Calculated properties

Calculations on the reaction Ta(NH2)I3* → Ta(NH2)I2* + I* on N-terminated ε-TaN(10-11) with RPBE//rev-vdW-DF2 (remark: further bonds break past the saddle) yield an activation barrier relative to the adsorbed reactant of 0.00 eV. Calculations on RuH(PF3)3 on Al-terminated RuAl(100) with rev-vdW-DF2 (remark: this method missed its lab check) yield a formation energy relative to Ru(s), HF(g), PH3(g) and H2(g) of -8.19 eV. With RPBE//rev-vdW-DF2, we obtain for *AlCl3I → *AlCl2I + *Cl on Al3Ta(110) (Al-terminated) (remark: this method puts whole depositions too far uphill) a ΔrE for separately adsorbed species of -0.66 eV. With hybrid DFT (HSE06), we obtain for a vacancy of Pt beside a vacancy of Se in free-standing monolayer 1T-PtSe2 a thermodynamically stable charge state with the Fermi level at mid-gap of 0.00 e, a highest thermodynamically stable charge state of 1 e and a lowest thermodynamically stable charge state of -1 e. With LC-ωPBE-D3(BJ)/SMD//B3LYP-D4, we obtain for the Si-N cleavage reaction in the SiN_x wet etch by aqueous HF (model cluster Si(NH2)3-NHSiH3) (1 M etchant, 3 more waters treated explicitly, associative channel) (remark: this method missed its lab check) a ΔG(separated reactants → product complex) at 25 °C of -76.1 kJ mol⁻¹. With harmonic transition-state theory on optB88-vdW//rev-vdW-DF2, we obtain for the decomposition of CHOH* into CH* + OH* on the Si-terminated (021) facet of TiSi2 in the C49 structure (cell axes a < c < b) (remark: the same calculation in rev-vdW-DF2 missed its lab check on barriers) a log10(kf/s⁻¹) at 200 °C of 6.2, a log10(kf/s⁻¹) at 300 °C of 7.4, a log10(kf/s⁻¹) at 400 °C of 8.3 and a base-10 logarithm of the per-site reverse rate constant in s⁻¹ at 300 °C and unit coverages of -12.2. With r²SCAN + T-matrix and Boltzmann transport, we obtain for sodium replacing silicon (Na_Si) in β-Si3N4 (charge state -3, free-carrier scattering neglected, defect concentration 1 × 10²⁰ cm⁻³, directionally averaged) (remark: this method missed its lab check on dopants that give free carriers; the defect's scattering is probably a little low; this method makes the pure crystal's conductivity far too high; a defect's relative effect may be much too large) a loss of lattice thermal conductivity (LTC) at 300 K of 68 %. With r²SCAN+rVV10, we obtain for a single Ir atom adsorbed on clean GaN(10-10) (remark: this method missed its lab check on metal adatoms) an Ead, free-atom reference (negative for exothermic adsorption) of -3.779 eV. Calculations on nitrogen at an interstitial site (N_i) in monoclinic ZrO2 in P21/c, No. 14 (charge +2, spin 1/2, about C1 symmetry, nucleus: O with 1 N at 1.35 Å and 3 Zr at 2.24 to 2.46 Å, 1.35 Å from the atom with the most spin) with PBEsol on HSE06 geometries yield a ¹⁷O Fermi contact term of -7.35 MHz, a uniaxial hyperfine constant b of the oxygen-17 nucleus (A∥ = a + 2b) of -26.5 MHz, a ¹⁷O nuclear quadrupole coupling e²Qq/h of -10.6 MHz and a net spin within the atom's Voronoi cell of 0.151 electrons. Calculations on Si3Ge (P-4m2) with C on 3.12% of the Ge sites (3.8×10²⁰ cm⁻³) (ordered alloy, periodic array of neutral dopants, at the undoped r2SCAN lattice, site symmetry -42m) with DFT (r2SCAN) (remark: not checked against measurements) yield an average bond length around C of 2.030 angstrom, a displacement of the C atom from its ideal lattice site of 0.00 angstrom and an average distance from the original host atom to its nearest neighbors before substitution of 2.396 angstrom. Calculations on the reaction O-H* + MoO2Cl2 → O-MoO2Cl* + HCl (first ligand exchange) on hydroxylated monoclinic HfO2(-111) with 2.3 terminal and 2.3 bridging OH/nm² (surface cell area 1.31 nm²) with ωB97M-V//r²SCAN+rVV10 (remark: not checked against measurements) yield an adsorption energy before reaction (negative if bound) of -2.34 eV, an E(separated products) − E(separated reactants) of -1.40 eV, a reaction energy at the most stable site found, from separated reactants to separated products of -1.80 eV, an energy of the adsorbed products relative to the separated reactants, before desorption of -1.96 eV and an E_des (product) of 0.56 eV. With ωB97M-V/C-PCM//B3LYP-D4, we obtain for Ge-Ge bond cleavage in Ge(GeH3)2F-GeH3 (a cluster model of germanium) by HF2⁻ in aqueous solution (1 M etchant, 3 more waters treated explicitly, associative channel) (remark: this method missed its lab check) a ΔGRC relative to isolated reactants (T = 25 °C) of 23.2 kJ mol⁻¹, a G_rel of the 1st intermediate (adduct, T = 25 °C, referenced to separated reactants) of 23.0 kJ mol⁻¹, a second-intermediate free energy referenced to the free reactants (bond broken, entering group bonded to the centre, 25 °C) of 120.4 kJ mol⁻¹ and a ΔG(separated reactants → product complex) at 25 °C of 13.2 kJ mol⁻¹. Calculations on the gas-phase dissociative electron attachment e⁻ + WF5(OiPr) → WF4(OiPr) + F⁻ with B2GP-PLYP-D3(BJ)//ωB97X-D3(BJ) (remark: not checked against measurements) yield a thermodynamic threshold energy at 0 K of 1.68 eV. Calculations on H2O adsorbed on hydroxylated α-Al2O3(0001), with 5.1 terminal OH and 5.1 bridging OH per nm² (coverage 0.73 per nm², intact) with RPBE-D3//r²SCAN+rVV10 (remark: not checked against measurements) yield an adsorbate binding energy Eb (more negative = stronger binding) of -0.85 eV. Calculations on a Pt atom (bonded to 4 P) of gaseous tetrakis(trifluorophosphine)platinum (Pt(PF3)4) (isolated gas-phase molecule) with r²SCAN+rVV10 yield a bond distance R(Pt–P) of 2.22 angstrom. Calculations on the (111) intrinsic stacking fault in ZnTe in F-43m, No. 216 (3% tensile strain normal to the plane, including the work done against the constant normal stress) with LDA on r²SCAN geometries (remark: not checked against measurements) yield a planar fault energy of 17.6 mJ/m².